{"formula": "reaction MoH* → Mo* + H* on Mo/Si-terminated tetragonal MoSi2(110)", "xc": "r2SCAN+rVV10//rev-vdW-DF2", "remark": "this method puts whole depositions too far uphill", "reaction energy (each species adsorbed separately) [eV]": 0.41}
{"formula": "Au (gold)", "case": "Zr_Au center", "xc": "RPBE", "remark": "the same calculation in PBEsol missed its lab check", "isotropic principal value of the elastic dipole (positive if it expands the crystal) [eV]": 2.4}
{"formula": "a-InGaZnO (In:Ga:Zn = 1:4:1)", "case": "O atom (bonded to 3 Ga; 3.29 Å from the defect) at an O vacancy (charge 0; the missing O was bonded to 1 In, 1 Ga and 1 Zn; nearest metals Ga at 1.5 Å, In at 1.6 Å, Zn at 2.2 Å, Ga at 3.3 Å and Ga at 3.6 Å)", "xc": "LAK on r2SCAN geometries", "remark": "such values missed their lab check; a learned potential made the glass", "quadrupole coupling C_Q of ¹⁷O [MHz]": 4.10}
{"formula": "formation of HCO* and H* from HCHO* on the Mo(110) slab with Cp preadsorbed at a surface density of 2.3 nm⁻²", "case": "1.75 nm² of surface per periodic cell", "xc": "rev-vdW-DF2", "remark": "this method missed its lab check on clean surfaces' barriers; any barrier to entering the layer is left out", "energy of the transition state relative to the gas-phase reactant [eV]": -2.00}
{"formula": "diamond (carbon)", "case": "Mg_C–S_C pair, charge +1, spin 1/2, about C3v symmetry, nucleus: C with 4 C at 1.54 to 1.57 Å, 2.55 Å from the atom with the most spin, mean of 3 alike", "xc": "HSE06 hybrid DFT", "principal ¹³C hyperfine value (smallest in size) [MHz]": 10.2, "principal ¹³C hyperfine value (middle in size) [MHz]": 10.5, "principal ¹³C hyperfine value (largest in size) [MHz]": 12.4, "core-polarization part of the isotropic ¹³C hyperfine coupling [MHz]": -0.39}
{"formula": "H adatom on Rh(211) precovered with 1.7 hexafluoroacetylacetonate per nm²", "case": "1.78 nm² cell, hfac: hexafluoroacetylacetonate", "xc": "optB88-vdW//rev-vdW-DF2", "remark": "the same calculation in rev-vdW-DF2 missed its lab check on clean surfaces; the layer has a lower arrangement that the search missed; the search may have missed a lower arrangement of the layer; the clean surface's cell may differ in width", "change in adsorption energy from the clean surface (positive if weaker) [eV]": 0.02}
{"formula": "germanium interstitial in amorphous MoN", "case": "inserted into the largest voids, then relaxed, average over sites", "xc": "r2SCAN meta-GGA", "remark": "this method missed its lab check; a learned potential made the glass; an estimate, as the glass settled further at some sites; single hops understate the barrier to diffusion", "solution energy at the easiest hop's saddle (against bulk Ge) [eV]": 2.78}
{"formula": "H3O⁺-assisted cleavage of the Si–O bond by H3PO4 in water for the Si(OH)2F-OSiH3 cluster model of SiO2", "case": "associative route in 1 M pre-associated etchant with 3 extra explicit solvent waters", "xc": "r2SCAN-D4/SMD//B3LYP-D4", "remark": "this method missed its lab check; in ωB97M-V/SMD it lies below a neighboring minimum, so is no barrier from that side", "Gibbs energy of the second transition state relative to the separated reactants (2 H transfers, 25 °C) [kJ/mol]": 55.7, "Gibbs energy of the third transition state relative to the separated reactants (Si-O breaks, 25 °C) [kJ/mol]": 66.4}
{"formula": "the aqueous cleavage of the Si-N bond of Si(NHSiH3)F2-NHSiH3 (a cluster model of silicon nitride) by H2F3⁻", "case": "3 further explicit waters, etchant at 1 mol/L, associative path", "xc": "ωB97M-V/C-PCM//B3LYP-D4", "remark": "this method missed its lab check; in ωB97M-V/SMD it lies below a neighboring minimum, so is no barrier from that side", "Gibbs energy of the fourth transition state relative to the separated reactants (2 H transfers, 25 °C) [kJ/mol]": -19.6}
{"formula": "the aqueous cleavage of the Si-N bond of SiF3-N(SiH3)2 (a cluster model of silicon nitride) by H3PO4", "case": "no further explicit waters, etchant at 1 mol/L, associative path", "xc": "PBE0-D3(BJ)/SMD//B3LYP-D4", "remark": "this method missed its lab check; ωB97M-V's Si-N barriers are far below those from measured etch rates", "Gibbs energy barrier at 25 °C (largest rise from the reactants or any minimum reached first) [kJ/mol]": 37.7, "log10 of the Eyring rate per bond in s⁻¹ (25 °C, 1 mol/L of etchant)": 6.2}
{"formula": "amorphous In-Ga oxide (In:Ga = 1:5)", "case": "O atom (bonded to 3 Ga; 2.34 Å from the defect) at interstitial H (charge -1; as H on metal; nearest metals Ga at 1.6 Å, Ga at 2.1 Å, In at 2.9 Å, Ga at 3.0 Å and Ga at 3.0 Å)", "xc": "r2SCAN meta-GGA", "remark": "such values missed their lab check; a learned potential made the glass; usually not the lowest form at this charge", "quadrupole coupling C_Q of ¹⁷O [MHz]": 5.45, "field-gradient asymmetry η": 0.29}
{"formula": "bare rutile GeO2(110)", "case": "ordered monolayer of the sulfonic acid C10H5F17O3S (R-SO3H → RSO3* + H*, R = 1H,1H,2H,2H-perfluorodecyl, H* on a surface anion), areal density 3.74 nm⁻², 2-molecule supercell", "xc": "BEEF-vdW on rev-vdW-DF2 geometries", "remark": "not checked against measurements; sensitive to the slab's thickness", "reaction energy per molecule (from the uncoated surface and the gas, negative if favourable) [eV]": -2.27}